Cantera predicts that SiF₄ (silicon tetrafluoride) (space group I-43m, no. 217) (energy: 41.6) has a retention temperature of 134 K, a sublimation temperature at 1 bar of 239 K and an enthalpy of sublimation at 1 bar of 37.7 kJ/mol.

Cantera gives POCl₂F (space group Pnma, no. 62) (energy: 45.4) a retention temperature of 141 K, a sublimation temperature at 1 bar of 244 K and an enthalpy of sublimation at 1 bar of 41.3 kJ/mol.